First-principles data

1. (111) surface of iridium with 25% of its fcc hollows occupied by oxygen in a 2×2 superstructure, Ta atom (bonded to 5 F, and to O of the surface) of intact adsorbed TaF5, adsorbate coverage of 0.98 per nm²: r2SCAN+rVV10 (remark: a bond of the surface opens) length of the shortest tantalum–fluorine bond 1.85 Å, longest Ta–F bond length 2.09 Å, length of the Ta-O bond to the substrate 1.88 Å, vertical distance above the highest heavy atom of the adsorbate-free surface 2.1 Å